Mo2AsS2 in P-1, no. 2, neutral arsenic vacancy defect (Vac_As), 30-atom cell
functional: HSE06 hybrid DFT
D(E) averaged from about 0.4 eV below to about 0.4 eV above E_F: 0.229 states/eV per atom

Fe15GaGe4 in P4/mmm, no. 123, silicon on the germanium site (Si_Ge) (site 2 of 2), 12.5% Si
functional: r2SCAN meta-GGA
D(E) averaged from about 0.4 eV below to about 0.4 eV above E_F: 0.467 states/eV per atom
spin polarization near the Fermi level: -4.62 %
total spin moment per cell: 76.36 μB
maximum atom-resolved spin moment: 2.730 μB

Cu8Al3 in C2/m, no. 12, lead on the aluminum site (Pb_Al) (next to 1 Al and 11 Cu), 16.7% Pb
functional: r2SCAN+SOC
D(E) averaged from about 0.4 eV below to about 0.4 eV above E_F: 0.262 states/eV per atom

AuSn3Te4 in R3m, no. 160
functional: HSE06 hybrid DFT
D(E) averaged from about 0.4 eV below to about 0.4 eV above E_F: 0.332 states/eV per atom

YHf2Zr3N6 in P-1, no. 2, neutral zirconium vacancy defect (Vac_Zr) (site 2 of 2), 36-atom cell
functional: r2SCAN+SOC
D(E) averaged from about 0.4 eV below to about 0.4 eV above E_F: 0.244 states/eV per atom

Y3MnAl3Si2 in P-62m, no. 189
functional: DFT-LDA
remark: not the ground state
D(E) averaged from about 0.4 eV below to about 0.4 eV above E_F: 0.538 states/eV per atom
spin polarization near the Fermi level: -45.91 %
maximum atom-resolved spin moment: 1.992 μB

Ta16V2N9 in C2/m, no. 12, close pair
functional: r2SCAN meta-GGA
D(E) averaged from about 0.4 eV below to about 0.4 eV above E_F: 0.398 states/eV per atom
pair interaction energy (negative = attractive): 0.002 eV

Y8GeAs4S3 in R-3m, no. 166, neutral sulfur vacancy defect (Vac_S), 32-atom cell
functional: DFT-LDA
D(E) averaged from about 0.4 eV below to about 0.4 eV above E_F: 0.293 states/eV per atom

Ti13Ni2 in P-1, no. 2, molybdenum on the titanium site (Mo_Ti) (next to 3 Ni and 11 Ti), 7.69% Mo
functional: revTPSS
D(E) averaged from about 0.4 eV below to about 0.4 eV above E_F: 1.282 states/eV per atom

Hf2Zr3Sb3 in P63/mcm, no. 193, neutral hydrogen at an interstitial site (H_i), 32-atom cell
functional: DFT (PBEsol)
D(E) averaged from about 0.4 eV below to about 0.4 eV above E_F: 0.764 states/eV per atom

La2Pd2ZnSn in Pmc21, no. 26
functional: rev-vdW-DF2
D(E) averaged from about 0.4 eV below to about 0.4 eV above E_F: 0.642 states/eV per atom

Ba2ZrRuO6 in I4/mmm, no. 139, fluorine on the oxygen site (F_O), 1 in 18
functional: DFT (PBEsol)
D(E) averaged from about 0.4 eV below to about 0.4 eV above E_F: 0.318 states/eV per atom
spin polarization near the Fermi level: -60.88 %
total spin moment per cell: 5 μB
maximum atom-resolved spin moment: 1.070 μB

Ca3Pd2In3Ge in P31m, no. 157, neutral indium-on-calcium antisite (In_Ca), 27-atom cell
functional: DFT (PBEsol)
D(E) averaged from about 0.4 eV below to about 0.4 eV above E_F: 0.392 states/eV per atom

TiV2Ta3Ge3 in Amm2
functional: DFT (PBEsol)
D(E) averaged from about 0.4 eV below to about 0.4 eV above E_F: 0.827 states/eV per atom
spin polarization near the Fermi level: 10.32 %
maximum atom-resolved spin moment: 0.802 μB
energy of mixing ΔE_mix (reference states: TiTaGe and VTaGe, both in space group P-62m): 17.36 meV/atom

HfTa4Ti3Si4 in Amm2, no. 38
functional: DFT (PBEsol)
D(E) averaged from about 0.4 eV below to about 0.4 eV above E_F: 0.591 states/eV per atom
shear modulus (VRH average): 126.8 GPa
Young's modulus E in the Hill approximation: 310.0 GPa
maximum zone-centre vibrational frequency of the computational cell: 434.4 cm-1
energy of mixing ΔE_mix (reference states: TaTiSi and HfTaSi, both in space group P4/mbm): 4.941 meV/atom
ν (Hill average): 0.223

CoPt4Ni3Si4 in Pm, no. 6, neutral platinum vacancy defect (Vac_Pt) (12-fold site), 24-atom cell
functional: DFT (PBEsol)
D(E) averaged from about 0.4 eV below to about 0.4 eV above E_F: 0.321 states/eV per atom